{"formula": "ZnIn2Se4", "sg": "P3m1", "xc": "HSE06+D3", "formation energy per atom [eV atom⁻¹]": -0.64}